Computed values

| Compound | System | Theory | Remark | Result |
|---|---|---|---|---|
| Mn dopant at the fcc-Cu Σ7(111) twist GB | one impurity atom per 1.16 nm² | r2SCAN | not checked against measurements | surface segregation energy from a substitutional site in bulk Cu, solute at its most stable site on either fracture surface (negative if bound) -0.13 eV |
| Ag at the Cu(111)/TiN(111) coincidence interface with N-terminated TiN | one solute atom per 0.66 nm², with TiN strained -2.4% and -2.4% to fit a 4:3 surface-cell match at 30° rotation | r2SCAN | not checked against measurements; an idealized interface, with no sites tried inside the TiN | free-surface segregation energy of a substitutional solute in copper, segregated to the Cu fracture surface (negative if bound) -0.58 eV |